First-principles data

DFT (PBEsol) gives RbTlIn2Cl4 (P2/m) (+2.4% biaxial strain in the (010) plane) a softest optical mode frequency at q = 0 (negative if unstable) of -50.61 1/cm, an average high-frequency dielectric constant of 4.205 and a long-wavelength index of refraction (isotropic average) of 2.051. PET-OMAD-S (machine-learned potential) gives GaIn$_{6}$PAs$_{6}$ (R3m) a softest optical mode frequency at q = 0 (negative if unstable) of 24.40 1/cm. r2SCAN meta-GGA gives Rb2LiScF6 (Fm-3m) (on the lattice of Rb2LiGaF6) a softest optical mode frequency at q = 0 (negative if unstable) of 113.4 1/cm, an average high-frequency dielectric constant of 2.281, a long-wavelength index of refraction (isotropic average) of 1.510 and a birefringence n$_{∥}$ − n$_{⊥}$ relative to the optic axis of 0.000. PET-OMat-S (machine-learned potential) predicts that PbSi4GeC4 (Cm) has a softest optical mode frequency at q = 0 (negative if unstable) of 89.56 1/cm.